Calculations on NaH2I in P21/m, #11 with r2SCAN+D3(BJ) yield a calculated minimum direct energy gap of 5.327 eV.
Calculations on Rb2KRhCl6 in P-3m1, #164 with HSE06 yield a calculated minimum direct energy gap of 3.637 eV.
With HSE12s, we obtain for SrAuP in Cmc21, #36 a calculated minimum direct energy gap of 0.673 eV and a harmonic mean of the directional hole effective masses of 0.179 m_e.
Calculations on a GaAlBAs3(100) slab in Imm2, #44 (7.5 Å film) with PBEsol (remark: doubtful: the gap is so narrow that the bands may be crossed or inverted) yield a calculated minimum direct energy gap of 0.776 eV.